## YScMn₂CSi₂(010) surface (space group #8), 5.5 Å thick film
r²SCAN results
mean distance to the nearest neighbour: 2.167 Å
distance between the film's outermost nuclei: 3.976 Å
shortest distance between two atoms: 1.823 Å

## Sc₅GeS₅, (100) surface slab, ~11 Å thick, indexed on the ordered crystal's axes, outermost Sc replaced by In
GGA-PBEsol results
mean distance to the nearest neighbour: 2.531 Å
height between the outermost atoms: 9.911 Å
distance from a replaced site to the nearest atom of the rest of the film: 2.623 Å

## NbRuCu(110) surface (space group #107), 4.6 Å thick film
r²SCAN results
mean distance to the nearest neighbour: 2.466 Å
distance between the film's outermost nuclei: 2.446 Å
shortest distance between two atoms: 2.397 Å

## W₃S₄Te₂ (space group #8), atomically thin sheet, 1L
r2SCAN+D3(BJ) results
mean distance to the nearest neighbour: 2.473 Å
height between the outermost atoms: 3.531 Å
lattice constant a: 3.290 Å
lattice constant b: 16.98 Å

## MgLa2ZrO6 (space group P21/c), (010) surface, 5.8 Å film
HSE results
mean distance to the nearest neighbour: 2.072 Å
distance between the film's outermost nuclei: 4.981 Å
shortest distance between two atoms: 1.959 Å

## Ba₂LaRh(100) surface (space group #129), 10.2 Å thick film
r²SCAN results
mean distance to the nearest neighbour: 3.141 Å
distance between the film's outermost nuclei: 9.012 Å
shortest distance between two atoms: 2.577 Å

## Fe₃Pt(0001) surface (space group #166), 3.4 Å thick film
GGA-PBEsol results
mean distance to the nearest neighbour: 2.327 Å
distance between the film's outermost nuclei: 2.610 Å
shortest distance between two atoms: 2.177 Å

## Ir₆NiGa₅, (001) surface slab, roughly 13 Å in thickness, a {110} face of the cubic parent, outermost gallium substituted with indium
GGA-PBEsol results
mean distance to the nearest neighbour: 2.537 Å
height between the outermost atoms: 11.83 Å
distance from a replaced site to the nearest atom of the rest of the film: 2.729 Å

## HfFeIrGa(110) surface (space group #216), 8.7 Å thick film
r²SCAN results
mean distance to the nearest neighbour: 2.611 Å
distance between the film's outermost nuclei: 6.850 Å
shortest distance between two atoms: 2.589 Å

## Co₂Ni, (001) surface slab, roughly 10 Å in thickness, a {100} face of the cubic parent, outermost cobalt substituted with ruthenium
GGA-PBEsol results
mean distance to the nearest neighbour: 2.434 Å
height between the outermost atoms: 8.910 Å
distance from a replaced site to the nearest atom of the rest of the film: 2.463 Å

## Co3NiAl3 (space group R3m), (11-20) surface, 4.0 Å film
GGA-PBEsol results
mean distance to the nearest neighbour: 2.358 Å
distance between the film's outermost nuclei: 3.057 Å
shortest distance between two atoms: 2.235 Å

## RuCo₂Ni₂(100) surface (space group #12), 10.8 Å thick film
GGA-PBEsol results
mean distance to the nearest neighbour: 2.425 Å
distance between the film's outermost nuclei: 9.800 Å
shortest distance between two atoms: 2.376 Å

## La₂RuIr₃(10-10) surface (space group #194), 9.4 Å thick film
r²SCAN results
mean distance to the nearest neighbour: 2.773 Å
distance between the film's outermost nuclei: 8.118 Å
shortest distance between two atoms: 2.550 Å

## Sc₂SiS, (11-20) surface slab, roughly 7 Å in thickness, a {110} face of the cubic parent, outermost scandium substituted with gallium
GGA-PBEsol results
mean distance to the nearest neighbour: 2.511 Å
height between the outermost atoms: 5.903 Å
distance from a replaced site to the nearest atom of the rest of the film: 2.637 Å

## RbTlI2 (space group R3m), (11-20) surface, 12.3 Å film
HSE results
mean distance to the nearest neighbour: 3.455 Å
distance between the film's outermost nuclei: 9.975 Å
shortest distance between two atoms: 3.354 Å

## VW₂(001) surface (space group #139), 4.6 Å thick film
r²SCAN results
mean distance to the nearest neighbour: 2.512 Å
distance between the film's outermost nuclei: 2.504 Å
shortest distance between two atoms: 2.504 Å

## YCoGa(10-10) surface (space group #189), 6.0 Å thick film
r²SCAN results
mean distance to the nearest neighbour: 2.580 Å
distance between the film's outermost nuclei: 4.638 Å
shortest distance between two atoms: 2.484 Å

## TaMoN(11-20) surface (space group #160), 5.9 Å thick film
r²SCAN results
mean distance to the nearest neighbour: 1.999 Å
distance between the film's outermost nuclei: 4.893 Å
shortest distance between two atoms: 1.894 Å

## CaMg5La2 (space group I4/mmm), (100) surface, 9.9 Å film
r²SCAN results
mean distance to the nearest neighbour: 3.214 Å
distance between the film's outermost nuclei: 8.612 Å
shortest distance between two atoms: 3.066 Å

## SrAuBi(11-20) surface (space group #187), 11.9 Å thick film
r²SCAN results
mean distance to the nearest neighbour: 2.949 Å
distance between the film's outermost nuclei: 10.35 Å
shortest distance between two atoms: 2.724 Å

## Ir8Co (space group I4/mmm), (110) surface, 11.4 Å film
r²SCAN results
mean distance to the nearest neighbour: 2.616 Å
distance between the film's outermost nuclei: 9.334 Å
shortest distance between two atoms: 2.586 Å

## CrAl, (110) surface slab, about 11 Å thick, with gallium in place of the outermost aluminum
GGA-PBEsol results
remark: doubtful
mean distance to the nearest neighbour: 2.408 Å
height between the outermost atoms: 9.872 Å
distance from a replaced site to the nearest atom of the rest of the film: 2.585 Å

## MgFe₆Ge₆(10-11) surface (space group #191), 7.5 Å thick film
GGA-PBEsol results
mean distance to the nearest neighbour: 2.427 Å
distance between the film's outermost nuclei: 6.475 Å
shortest distance between two atoms: 2.286 Å

## NiNbGe₂(100) surface (space group #129), 11.0 Å thick film
GGA-PBEsol results
mean distance to the nearest neighbour: 2.474 Å
distance between the film's outermost nuclei: 9.336 Å
shortest distance between two atoms: 2.282 Å

## Ti2TaIr (space group P4/mmm), (110) surface, 6.5 Å film
r²SCAN results
mean distance to the nearest neighbour: 2.632 Å
distance between the film's outermost nuclei: 4.480 Å
shortest distance between two atoms: 2.527 Å

## CsYMnBr₆(11-20) surface (space group #149), 3.5 Å thick film
HSE results
mean distance to the nearest neighbour: 2.673 Å
distance between the film's outermost nuclei: 3.648 Å
shortest distance between two atoms: 2.431 Å

## Ni₂CuAl₄(11-20) surface (space group #160), 5.5 Å thick film
r²SCAN results
mean distance to the nearest neighbour: 2.379 Å
distance between the film's outermost nuclei: 4.349 Å
shortest distance between two atoms: 2.297 Å

## SrScSn(100) surface (space group #129), 11.9 Å thick film
r²SCAN results
mean distance to the nearest neighbour: 3.129 Å
distance between the film's outermost nuclei: 9.620 Å
shortest distance between two atoms: 2.876 Å

## Zr₅TaZn₄(110) surface (space group #123), 7.1 Å thick film
r²SCAN results
mean distance to the nearest neighbour: 2.831 Å
distance between the film's outermost nuclei: 4.960 Å
shortest distance between two atoms: 2.766 Å

## ordered YGa₁.₅Al₁.₅(0001) surface (space group #166), 9.3 Å thick film
r²SCAN results
mean distance to the nearest neighbour: 2.809 Å
distance between the film's outermost nuclei: 6.818 Å
shortest distance between two atoms: 2.737 Å

## La₄Ga₂Al(10-11) surface (space group #166), 13.3 Å thick film
r²SCAN results
mean distance to the nearest neighbour: 3.089 Å
distance between the film's outermost nuclei: 12.40 Å
shortest distance between two atoms: 2.969 Å

## AuPd₂InSn₂(10-10) surface (space group #164), 15.9 Å thick film
r²SCAN results
mean distance to the nearest neighbour: 2.723 Å
distance between the film's outermost nuclei: 15.51 Å
shortest distance between two atoms: 2.642 Å